Compound & Space group & Theory & Remark & Result \\
\hline
GaAlGe5O13 & P-1 & r2SCAN+rVV10 & - & ΔEf -2.10 eV per atom \\
As2BaCu2Mg2P2Sr2(11-22) & P-3 & DFT-r2SCAN & may be polar & surface formation energy 0.74 J/m2 \\
Ba16OSe15 & Im-3m & DFT-HSE06 & - & ΔEf -2.27 eV per atom \\
Fe2PdRh3(103) & P4/mmm & DFT-r2SCAN & - & WF 4.83 eV \\
cubic π-SSn & - & the study of doping limits (r2SCAN+rVV10, against HSE06's band edges) & - & p-type doping limit above the VBM -0.05 eV; depth of the n-type pinning level below the bottom of the conduction band 0.48 eV \\
Cd10F4O4P2S9(001) & P-4 & r2SCAN+rVV10 & the crystal distorts in a learned potential & electron affinity (semilocal DFT) 5.56 eV; semi-local DFT ionization potential (IP) 7.21 eV \\
Al2FeOsTa2(001) & Cmcm & DFT-r2SCAN & - & surface formation energy 2.63 J/m2 \\
Ge2Zr & Fddd & DFT-r2SCAN & - & ΔEf -0.54 eV per atom \\
AlO3Ru & R32 & DFT-r2SCAN & - & crystal density 6.18 g/cm^3; energy above the convex hull of competing phases 103 meV per atom; cohesive energy 5.77 eV per atom \\
O6SiTeZn & P4_2nm & r2SCAN, averaged at 300 K, over all directions & - & average effective mass of holes 1.72 m_e \\
FSY & P6_3/mmc & DFT-HSE06 & - & theoretical min. direct gap 4.36 eV; bandgap calculated with spin–orbit coupling (SOC) 3.53 eV \\
AlPt2Sr2 & Immm & DFT-r2SCAN & - & volume per atom 23.9 Å³ per atom \\
AgHf2Te2 & I4/mmm & r2SCAN+D4 & - & volume per atom 24.3 Å³ per atom \\
B4NbTh & Cmmm & DFT-r2SCAN & - & compression modulus 212 GPa \\
AsGe5Zr4 & Cmcm & DFT-r2SCAN & - & net magnetization 0.00 Bohr magnetons per atom \\
NaAlSe2 & I-42d & DFT-r2SCAN & - & ΔEf -1.23 eV per atom \\